Simulation summary

formula; case; functional; remark; d_min(Al–O) [Å]; longest Al–O bond length [Å]; surface–adsorbate Al–C bond length [Å]; surface–adsorbate Al–Co bond length [Å]
clean α-Al2O3(0001) surface; "surface Al atom (bonded to 3 O, and to C and Co of the adsorbate; 0.5 Å above the adsorbate-free surface's top heavy atom) beside intact adsorbed dicobalt hexacarbonyl tert-butylacetylene, coverage 0.73 per nm²"; r2SCAN+rVV10; a bond of the surface opens; 1.70; 1.85; 2.16; 2.68